Calculated properties

We ran vdW-DF-cx on Ir4Mn5 in I4/mmm (at 12 GPa) (remark: not the ground state) and found that its density of states within about 0.2 eV of the Fermi level is 1.235 states/eV per atom, its spin polarisation near the Fermi level is 4.08 % and its largest spin moment on one atom is 1.702 μB. When VMo3S7Se in Cm (-3% uniaxial strain along [001], other dimensions held) is calculated with GFN1-xTB (tight binding), the density of states within about 0.4 eV of the Fermi level is 0.549 states/eV per atom. We ran HSE06+D3(BJ) on NbTeTi in P4/nmm and found that its density of states within about 0.2 eV of the Fermi level is 0.533 states/eV per atom. We ran DFT-HSE06 on C5MoNb3V in Cm and found that its volume is 10.4 Å³ per atom. When La4PdPt3Si4 in C2 (+2% biaxial strain in the (001) plane) is calculated with PET-OMat-S (machine-learned potential), the volume is 22.7 Å³ per atom. When C8H9NSe in P-1 (+0.75% biaxial strain in the (001) plane) is calculated with rVV10, the longest distance from N to its first shell of neighbours is 1.040 Å and the strain normal to the (001) plane is -1.356 %. We ran DFT-r2SCAN on NaCuZrTe3 in Cmcm and found that its energy of formation is -0.88 eV per atom. When Bi2CdS4 in R-3m (-0.75% uniaxial strain along [1-100]) is calculated with PBEsol+D3(BJ), the hole mass (harmonic mean over directions) is 0.341 m_e, the energy relative to the unstrained cell is 0.309 meV/atom and the uniaxial stress, positive in tension is -0.575 GPa. We ran DFT-HSE06 on Co4FeNi in P6/mmm and found that its calculated band gap is 0.00 eV. When SnTe8TiZr2 in C2/m (+3% biaxial strain in the (001) plane) is calculated with HSE06+D3(BJ), the density of states within about 0.4 eV of the Fermi level is 0.300 states/eV per atom. We ran EAM (force field) on CoFeNi5 in R3m (remark: without LO-TO splitting) and found that its top optical phonon is 310 cm⁻¹. When Al2TiW2 in P4/mbm is calculated with DFT-r2SCAN, the density of states within about 0.2 eV of the Fermi level is 0.318 states/eV per atom, the shear modulus (Hill average) is 122.6 GPa, the Young's modulus (Hill average) is 303.5 GPa, the elastic constant C11 is 330.6 GPa, the elastic constant C12 is 114.4 GPa and the elastic constant C13 is 130.8 GPa.